We ran GGA-PBEsol on an O substitutional on N (next to 2 Hf, 1 Nb and 3 Zr) in HfZr2NbN4 [P2/m] (1/16 substitution) and found that its substitution energy is -1.27 eV. When a Pb substitutional on Ge in Ti2TaGe [P4/mmm] (1/8 substitution) is calculated with optB88-vdW (remark: doubtful: it includes the strain energy of another functional's geometry), the substitution energy is 1.92 eV. We ran r²SCAN+SOC on a Nb substitutional on Zr (site 1 of 2) in ZrCo3B2 [R-3m] (1/6 substitution) and found that its substitution energy is 0.59 eV. When Cd substituting for Ga in Sc2Ni4GaGe3 [P-4m2] (1 in 4) is calculated with r²SCAN, the substitution energy is 1.48 eV.